DFT results

DFT-PBEsol run on Sn2Ge3Se2Te2S (Cm) (remark: doubtful: the cell and its end members may not have kept one structure) finished: energy of mixing from Sn2Ge3Se2Te3 and Sn2Ge3Se2S3 in the Cm structure = 6.676 meV/atom